DFT results

- orthorhombic F5 In2 Mn1 (Pbcn, no. 60): r²SCAN+U quadrupole coupling size (In) 231 MHz, highest NQR line (In) 37.9 MHz
- tetragonal Ce1 Co1 Ge1 (P4/nmm, no. 129): r²SCAN quadrupole coupling size (Ge) 5.46 MHz, highest NQR line (Ge) 0.910 MHz
- InBr2Cl (Cm): r²SCAN+rVV10 quadrupole coupling size (Cl) 24.7 MHz, highest NQR line (Cl) 13.0 MHz
- trigonal Br6 Cr1 Sc1 (P3̄1c, no. 163): r²SCAN+U+rVV10 quadrupole coupling size (Cr) 0.747 MHz, highest NQR line (Cr) 0.373 MHz, field gradient Vzz (Br) 20.7 ×10²¹ V/m², field gradient's asymmetry (Br) 0.97, quadrupole coupling size (Br) 155 MHz, highest NQR line (Br) 88.7 MHz
- LaY3Al4 (P4/mmm): r²SCAN quadrupole coupling size (Al) 0.442 MHz, highest NQR line (Al) 0.126 MHz
- CuAu-ordered copper aluminum disulfide: r²SCAN quadrupole coupling size (Al) 2.22 MHz, highest NQR line (Al) 0.666 MHz, field gradient Vzz (S) -4.86 ×10²¹ V/m², field gradient's asymmetry (S) 0.82, quadrupole coupling size (S) 8.15 MHz, highest NQR line (S) 4.51 MHz
- C5H4Br2CuN (P21/c): r²SCAN+rVV10 quadrupole coupling size (Cu) 29.5 MHz, highest NQR line (Cu) 15.2 MHz
- KRuCl4 (P-1): r²SCAN+rVV10 quadrupole coupling size (Ru) 199 MHz, highest NQR line (Ru) 59.6 MHz
- Ba3Sr2Bi3 (P63/mcm): r²SCAN+rVV10 quadrupole coupling size (Sr) 7.03 MHz, highest NQR line (Sr) 1.17 MHz, field gradient Vzz (Bi) -21.9 ×10²¹ V/m², field gradient's asymmetry (Bi) 0.25, quadrupole coupling size (Bi) 223 MHz, highest NQR line (Bi) 37.0 MHz
- Ca2CoReO6 (P21/c): r²SCAN+U quadrupole coupling size (Co) 95.7 MHz, highest NQR line (Co) 19.3 MHz, field gradient Vzz (Re) 15.5 ×10²¹ V/m², field gradient's asymmetry (Re) 0.16, quadrupole coupling size (Re) 726 MHz, highest NQR line (Re) 217 MHz
- tetragonal Ga1 La1 Pd2 Zn1 (I4̄m2, no. 119): r²SCAN quadrupole coupling size (Pd) 80.8 MHz, highest NQR line (Pd) 22.2 MHz, field gradient Vzz (Zn) 0.95 ×10²¹ V/m², field gradient's asymmetry (Zn) 0.00, quadrupole coupling size (Zn) 2.82 MHz, highest NQR line (Zn) 0.845 MHz
- monoclinic Cs1 K1 S3 Ti1 (C2/c, no. 15): r²SCAN+rVV10 quadrupole coupling size (K) 1.96 MHz, highest NQR line (K) 0.984 MHz, field gradient Vzz (Ti) -2.83 ×10²¹ V/m², field gradient's asymmetry (Ti) 0.77, quadrupole coupling size (Ti) 16.9 MHz, highest NQR line (Ti) 3.39 MHz